Calculated properties

* amorphous multicomponent oxide with In, Ga and Zn cations in a mole ratio of 1:3:2, O atom (bonded to 1 In, 1 Ga and 1 Zn; 3.64 Å from the defect) at an O vacancy (charge +2; the missing O was bonded to 2 In and 1 Ga; nearest metals In at 2.2 Å, Ga at 2.8 Å, In at 3.0 Å, Zn at 3.2 Å and Ga at 3.3 Å): HSE06 on r2SCAN geometries (remark: such values missed their lab check; a learned potential made the glass) ¹⁷O quadrupolar coupling constant C_Q 4.62 MHz
* amorphous GaZnO_x (Ga/Zn = 1/5), O atom (bonded to 1 Ga and 3 Zn; 2.44 Å from the defect) at an O vacancy (charge +2; the missing O was bonded to 5 Zn; nearest metals Zn at 2.3 Å, Zn at 2.3 Å, Zn at 2.4 Å, Zn at 2.6 Å and Zn at 2.7 Å): LAK on r2SCAN geometries (remark: such values missed their lab check; a learned potential made the glass; includes a lasting rearrangement of the glass) ¹⁷O quadrupolar coupling constant C_Q -3.47 MHz